Crystal  Symmetry  Case  Functional  Remark  Result
Sr6CaSn3N2  Cmmm  119Sn Mössbauer spectrum  r2SCAN  -  average isomer shift relative to CaSnO3 or SnO2 1.98 mm/s
Tl2(SH)Cl  P21/m  -  r²SCAN+rVV10  -  CBM effective mass 0.34 m_0
La2 Sn1 Y1  No. 123  -  r2SCAN  -  product of resistivity and electron mean free path along the least favourable axis 16.8 ×10⁻¹⁶ Ω m²
K3CeAc3O8  R-3m  -  r²SCAN shifted to the HSE06 gap  -  no(589 nm) 1.86; index of refraction along c at a wavelength of 589 nm 1.73
Ba2MnPdO6  R-3m  -  r²SCAN+U  -  n-type DOS effective mass 4.1 m_0; effective density of states for electrons at T = 300 K 2e+20 per cm³; energy offset of the next same-spin conduction band 0.12 eV; hole effective mass mp* 17 m_0; density of states effective mass of holes 13 m_0; effective density of states in the valence band at 300 K 1.1e+21 per cm³
Ag1 Au2 Cu5  No. 55  -  r2SCAN  -  Im ε_inter at ħω = 0.5 eV 68; Im ε_inter at ħω = 0.75 eV 31; Im ε_inter at ħω = 1 eV 12; Im ε_inter at ħω = 1.25 eV 5.1; Im ε_inter at ħω = 1.5 eV 2.6; Im ε_inter at ħω = 2 eV 6.9
stillwellite-type PrGeBO5  No. 144  -  GW (G0W0 from r²SCAN)  4f levels left out  computed electronic band gap 7.1 eV
Y8Te3Se3S  R-3m  -  r²SCAN+rVV10  -  abs. cross section per particle volume (small sphere in water, 400–700 nm) 34 μm²/μm³; abs. cross section per particle volume (small sphere in water, 700–1350 nm) 7.7 μm²/μm³